Calculated properties

Compound & Case & Theory & Remark & Segregation energy from the fifth atomic layer to the top atomic layer (a site that bears an adatom) (negative if favourable) [eV] & Segregation energy E_seg in the third atomic layer relative to the fifth (negative if favourable) [eV] \\
\hline
clean GaN(000-1)-2×2 with Ga adatoms & neutral O atom on N's site, 1.05 nm² cell & HSE06-D3(BJ)//r²SCAN+rVV10 & r2SCAN+rVV10 missed its lab check; includes a rearrangement of the surface; the polar slab has an unscreened field; the reference has a trapped carrier, so it depends on that one's depth & -0.67 & -0.30 \\